Simulation summary

Within r²SCAN, V_O + S near the interface of a-SiO2 on a-InGaZnO4 (model 2) (1.3 angstroms inside the InGaZnO4 (amorphous) from interface 2) (remark: one site in one model; a lower structure may be missing; includes a wider rearrangement of the stack; its depth differs with its charge; not checked against measurements) is found to have a binding energy with respect to atomic S (positive = exothermic binding), q = +2 → +2 of 2.79 eV.